Calculated properties

r2SCAN+rVV10 run on polar orthorhombic (Pca21) Hf₀.₅Zr₀.₅O₂ with Gd on 6.25% of the cation sites and compensating vacancies on 1.56% of the O sites, (001)-oriented film at +1% biaxial strain, single Hf₁₅Zr₁₅Gd₂O₆₃ special quasirandom structure finished: density = 8.095 g/cm³, effective polar phonon frequency = 291 cm-1
DFT (PBEsol) run on rhodium in Fm3̄m, No. 225, C atoms dispersed at random in the lattice interstices, 12.0 for every 100 atomic sites of the perfect crystal finished: density = 12.0 g/cm³, volume change from the perfect crystal with as many sites (uncertain by 0.5 points or more) = 7.2 %
rev-vdW-DF2 run on Fe(CO)₅ as a crystalline solid, molecular crystal, SG C2/c, 2 f.u./primitive cell finished: density = 1.884 g/cm³, lattice constant along the unique axis = 6.717 Å, lowest optical phonon wavenumber at Γ = 30 cm-1
r2SCAN+rVV10 run on tetragonal (P42/nmc) HfO2 with Y on 6.25% of the cation sites and compensating vacancies on 1.56% of the O sites, with the dopants filling adjacent cation planes in turn, normal to the polar phase's c axis, stress-free, Hf30Y2O63 cell finished: density = 10.228 g/cm³
DFT (PBEsol) run on cobalt disilicide in Fm3̄m, No. 225, randomly located silicon vacancy defects (V_Si), concentration 18% on the silicon sublattice, 12.1 per 100 sites overall (remark: the lattice partly rebuilt itself on relaxing; a cell changed shape, which a film might not allow; not fully relaxed) finished: density = 5.22 g/cm³, volume change from the perfect crystal with as many sites (uncertain by 0.5 points or more) = -11.1 %
r2SCAN+rVV10 run on Pca21-phase ZrO₂ doped with 6.25% Y and 6.25% Ga (cation-site basis) and containing 3.12% compensating O vacancies (O-site basis), fully relaxed, single Zr₂₈Y₂Ga₂O₆₂ SQS finished: density = 5.897 g/cm³, effective polar phonon frequency = 237 cm-1
DFT (PBEsol) run on nickel monoaluminide in Pm3̄m, No. 221, H atoms dispersed at random in the lattice interstices, 6.1 for every 100 atomic sites of the perfect crystal finished: density = 5.98 g/cm³, volume change from the perfect crystal with as many sites (uncertain by 0.5 points or more) = 2.1 %
r2SCAN+rVV10 run on polar orthorhombic (Pca21) ZrO2 with Al on 3.12% of the cation sites, Sc on 3.12% of the cation sites and compensating vacancies on 1.56% of the O sites, stress-free, one quasi-random Zr30AlScO63 cell finished: density = 5.876 g/cm³, effective polar phonon frequency = 295 cm-1
r2SCAN+rVV10 run on monoclinic (P21/c) HfO2 with Y on 12.5% of the cation sites and compensating vacancies on 3.12% of the O sites, with the dopants filling adjacent cation planes in turn, normal to the polar phase's a axis, stress-free, Hf28Y4O62 cell finished: density = 9.409 g/cm³, effective polar phonon frequency = 339 cm-1
r2SCAN+rVV10 run on Sc/Nb co-substituted ZrO₂ (monoclinic, P21/c) with cation fractions of 6.25% and 6.25%, respectively, fully relaxed, single Zr₂₈Sc₂Nb₂O₆₄ SQS finished: density = 5.760 g/cm³, effective polar phonon frequency = 346 cm-1
r2SCAN+rVV10 run on Pca2₁ ZrO₂ with 6.25% Al on cation sites and compensating vacancies on 1.56% of O sites, dopants filling adjacent cation planes perpendicular to the b axis in turn, σ = 0, Zr₃₀Al₂O₆₃ supercell finished: density = 5.832 g/cm³, effective polar phonon frequency = 288 cm-1
r2SCAN+rVV10 run on tetragonal P42/nmc Hf₀.₅Zr₀.₅O₂ with Y substituting 12.5% of the cation sites and charge-compensating vacancies on 3.12% of the O sites, on a (001) polar-phase template at -2% epitaxial strain, in its own energetically favored orientation, one Hf₁₄Zr₁₄Y₄O₆₂ quasirandom configuration finished: density = 8.011 g/cm³, effective polar phonon frequency = 256 cm-1